We ran r²SCAN on the (0001) surface of YbAl2Ge2 (P-3m1) (13.5 Å film) (remark: 4f levels left out) and found that its E_vac − E_CBM is 4.10 eV. We ran HSE on Sn substituting for Pd in 1T-PdSe2 (P-3m1) (1 in 9) and found that its average DOS within approximately ±0.4 eV of the Fermi level is 0.270 states/eV per atom. When the (100) surface of TaNb7 (I4/mmm) (9.2 Å film) is calculated with r²SCAN+SOC (remark: doubtful: it includes the strain energy of another functional's geometry), the surface energy σ is 2.26 J/m^2. When a (10-10)-oriented surface of trigonal AlSiO3 (P-31m, No. 162) (8.2 Å thin film) is calculated with vdW-DF3-opt2 (remark: doubtful: it includes the strain energy of another functional's geometry), the surface energy σ is 1.57 J/m^2.